Computed values

an adlayer of BH on Mo(110), 1.12 nm² cell; optB88-vdW//rev-vdW-DF2 (remark: at best metastable in rev-vdW-DF2); mean reaction energy per adsorbate for forming the adlayer from BH3(g) and H2(g), at 23.2 nm⁻² -1.25 eV
diamond cubic silicon (Fd-3m, no. 227), defect pair of interstitial H and a lattice vacancy, charge 0, spin 1/2, about Cs symmetry, nucleus: Si with 4 Si at 2.34 to 2.38 Å, 5.95 Å from the atom with the most spin, mean of 2 alike; DFT-HSE06; net unpaired spin inside the atomic Voronoi polyhedron 0.021 electrons; site-projected net spin of s character (PAW sphere) 0.002 electrons; local p-channel spin population (PAW-sphere projection) 0.009 electrons
bare Cu(111), O atom (in Cl3MoO; bonded to Mo) of the adsorbed product of the step MoOCl4 → MoOCl3* + Cl*, coverage 1.14 per nm²; PBEsol ΔSCF on r²SCAN+rVV10 geometries (remark: its lab check passed, but had no case like this; may be in another magnetic state; the product may have lower forms); binding energy Eb of the oxygen 1s level with respect to the Fermi energy after calibration to one experimental line 530.21 eV
amorphous Ga-Zn oxide (Ga:Zn = 2:1), Ga atom (bonded to 4 O at 1.80 to 1.93 Å) (the lower in coupling of 2 such), defect-free, quenched sample 2; r²SCAN with semicore states (remark: such values missed their lab check; a learned potential made the glass; the sign means little, as η is near 1); ⁷¹Ga QCC (C_Q) -25.9 MHz
gaseous BOCl2, name: dichlorooxoboron; ωB97M-V//ωB97X-D3(BJ) (remark: not checked against measurements); adiabatic ionization potential with rearrangement of the cation 10.51 eV; vertical electron affinity 3.51 eV; electron affinity E(optimized neutral) − E(optimized anion) 4.11 eV; anion vertical electron detachment energy (VEDE) 4.67 eV
amorphous indium zinc oxide with an atomic In:Zn ratio of 1:1, Zn atom (neighbours O at 1.93, 1.96, 2.00 and 2.01 Å; nearest metal Zn at 2.79 Å; 2.26 Å from the defect) at an O vacancy (charge +2; the missing O was bonded to 1 In and 3 Zn; nearest metals Zn at 2.3 Å, Zn at 2.3 Å, Zn at 2.5 Å, In at 2.5 Å and Zn at 3.0 Å); DFT-r2SCAN (remark: such values missed their lab check; a learned potential made the glass); ⁶⁷Zn C_Q 34.4 MHz; electric field gradient asymmetry parameter 0.23
OSG network (SiCOH) of composition Si27C18O45H54 with 1.5 silicon atoms per CH3 group, reaction Si-CH3 + HCl → Si-Cl + CH4 of one molecule with one Si-CH3 bond, in the activated complex, from one site chosen for its low-lying saddle point, scissile bond 1.84 Å, target Si with a first shell of 3 O and 1 C, leaving C with 3 H and 1 Si at 109°, 112° and 112° to the scissile bond; r²SCAN+rVV10 (remark: the glass is a bond-switching model); net Bader charge of the silicon atom under attack 3.17 e; q_Bader(leaving C) -0.36 e; Bader charge of the chlorine from the molecule -0.74 e; atoms-in-molecules (AIM) net charge of the transferred hydrogen 0.00 e
AlN(0001) with every outermost Al atom capped, 75% by NH2 and 25% by NH3, RuO4 adsorbed, 1.00 nm² supercell; rev-vdW-DF2//r²SCAN+rVV10 (remark: not checked against measurements; the polar slab has an unscreened field); ΔE_ads for the molecularly adsorbed state (negative = stable) -0.40 eV
the gas-phase reaction ZnCl(dmae) → ZnCl + dmae, dmae: 2-dimethylaminoethoxo; a collision-limit estimate on CCSD(T)//PBE0-D3(BJ) (remark: not checked against measurements); upper limit of log10 k∞ (k∞ in s⁻¹) at 200 °C -30.6; upper limit of log10 k∞ (k∞ in s⁻¹) at 300 °C -21.9; upper limit of log10 k∞ (k∞ in s⁻¹) at 400 °C -15.8
bare Ru(0001) surface, bis(ethylcyclopentadienyl)ruthenium adsorbed on a full inhibitor layer of acetylacetone (enol) (bound by Hacac → C5H7O2* + ½ H2; 2.5 per nm²), less one molecule per cell,, at a gas pressure of 10 Pa, in a 1.57 nm² simulation cell; transition-state theory on rev-vdW-DF2//r²SCAN+rVV10 (remark: not checked against measurements; with estimated vibrations); log10 of the equilibrium fractional coverage by the intact molecule at 250 °C, ignoring reactions -6.3
gaseous SiH2(NSi2H6)⁺, singlet, cation of: (disilylamido)dihydridosilicon; ωB97X-D3(BJ); zero-point energy 2.045 eV
zinc blende Ga0.75Sc0.25N with Y on 12.5% of the cation sites, stress-free, one quasi-random Ga30Sc12Y6N48 cell; DFT-r2SCAN (remark: not checked against measurements); a-axis lattice parameter 4.686 angstrom
reaction GaH3(AsH3)(g) + e⁻ → GaH2(AsH3)⁺(g) + H⁻(g) + e⁻; r²SCAN-D4//ωB97X-D3(BJ) (remark: not checked against measurements); thermodynamic threshold energy at 0 K 8.74 eV
gas-phase dissociative electron attachment e⁻ + Se(OH)(OiPr) → Se(OiPr) + OH⁻; B2GP-PLYP-D3(BJ)//ωB97X-D3(BJ) (remark: not checked against measurements); thermodynamic threshold energy at 0 K 1.04 eV
titanium disilicide (Cmcm, no. 63), off-center F on the Si site, Si site, Wyckoff 4c, nearest neighbor Si, dNN = 2.38 Å; DFT-r2SCAN (remark: not checked against measurements); formation energy above that of the most favorable F site, at the Ti-rich extreme where the formation energy of a native defect falls to zero 0.00 eV; formation energy above that of the most favorable F site, at the Si-rich extreme where the formation energy of a native defect falls to zero 0.72 eV; formation energy relative to the most stable F site, at the midpoint of the chemical potential range 0.00 eV
cubic diamond (carbon), interstitial N, charge 0, spin 1/2, about C2v symmetry, nucleus: C with 1 N at 1.38 Å and 3 C at 1.49 to 1.60 Å, 2.17 Å from the atom with the most spin, mean of 2 alike; r²SCAN on HSE06 geometries (remark: in a test radical the isotropic part was over 25% off the all-electron value); ¹³C isotropic hyperfine parameter a_iso 63.3 MHz; b(¹³C) (where A∥ = a + 2b) 5.27 MHz
S/graphene (single atom, free-standing sheet, C₆-ring vacancy with its 6 edge atoms replaced by O); HSE06-D3(BJ) on r²SCAN+rVV10 geometries (remark: barely checked against measurements); binding energy Eb at the lowest-energy site (with respect to the isolated atom, positive for binding) 1.84 eV
gas-phase dissociative electron attachment e⁻ + ZnEt(iPr) → ZnEt + iPr⁻; r²SCAN-D4//ωB97X-D3(BJ) (remark: not checked against measurements); thermodynamic threshold energy at 0 K 2.75 eV
β-Si3N4(0001) with 6.0 NH2/nm² and 6.0 NH/nm², band of the antisymmetric N-H stretch of hydrogen-bonded NH2 bonded to Si (one mode per cell) at the reacting site before the step N-MoF5* + N2H4 → N-MoF4(NHNH2)* + HF (earlier: MoF6 binds at N-H and loses F as HF; one surface proton had also moved), cell area 1.5 nm²; r²SCAN+rVV10 (remark: such values missed their lab check in r2SCAN+rVV10; rough for a hydrogen-bonded group); ν_anh (Morse estimate) 3416 1/cm
amorphous SiO2 film surface with an areal OH density of 4.1/nm², reaction O-H* + MoO2Cl2 → O-MoO2Cl* + HCl at a full inhibitor layer of tris(dimethylamino)(methyl)silane (bound by SiMe(NMe2)3 + H* → SiC5H15N2* + C2H7N; 1.4 per nm²), 1.45 nm² supercell; rev-vdW-DF2//r²SCAN+rVV10 (remark: not checked against measurements; one patch of a glass that a learned potential made; the slab has a lower form); energy of the transition state with respect to the separated reactants 0.18 eV; reaction barrier from the adsorbed state 0.67 eV; reaction energy before product desorption, relative to the separated reactants 0.12 eV; reaction energy from the separated reactants to the separated products 0.19 eV
monoclinic hafnium oxide (P2_1/c, no. 14), Ta substituting for Hf, total spin moment of 0 μB in the +1 charge state and 1 μB in the 0 charge state; HISS (remark: such values missed their lab check); vertical luminescence energy for conduction-band electron capture, initial defect charge +1 0.55 eV; optical ionization energy (vertical) for electron detrapping from charge 0 2.48 eV
amorphous InGaZnO4 film surface with an areal OH density of 6.9/nm², reaction [C4H9S]* + Ru(tmm)(CO)3 → [C4H9S]Ru(tmm)(CO)2* + CO (Ru(tmm)(CO)3 = tricarbonyl(trimethylenemethane)ruthenium) at a full inhibitor layer of butanethiol (bound by BuSH + OH* → C4H9S* + H2O; 5.2 per nm²), less one molecule per cell,, at a gas pressure of 10 Pa, in a 1.16 nm² simulation cell; transition-state theory on optB88-vdW//r²SCAN+rVV10 (remark: not checked against measurements; an unconfirmed saddle; one patch of a glass that a learned potential made; the separated products may be too high; the slab has a lower form; with estimated vibrations); log10 of the net rate per site in s⁻¹ at 150 °C, for this reaction in the absence of competing ones -19.1; log10 of the net rate per site in s⁻¹ at 250 °C, for this reaction in the absence of competing ones -15.6; log10 of the net rate per site in s⁻¹ at 350 °C, for this reaction in the absence of competing ones -13.2
an adatom of Cu on free-standing monolayer 2H-WSe2; DFT-HSE06 (remark: such sites, shapes and spins missed their lab check); Cu height above the top atomic layer in charge state 0 1.56 angstrom; atomic charge of Cu by Bader partitioning, total charge 0 0.23 e; N_↑ − N_↓ (q = -1) 0.0 μ_B; shortest Cu–Se interatomic distance at charge -1 2.61 angstrom; Cu height above the top atomic layer in charge state -1 1.86 angstrom; atomic charge of Cu by Bader partitioning, total charge -1 0.01 e
clean anatase TiO2(101) surface, ordered monolayer of the phosphonic acid C11H25O4P (R-PO(OH)2 → RPO3H* + H*, R = 11-hydroxyundecyl, H* on a surface anion), coverage 2.58 molecules nm⁻², 1 per surface cell; rev-vdW-DF2 (remark: this kind of calculation missed its lab check; such tilts were far too large); chain tilt θt away from the perpendicular to the surface 64 °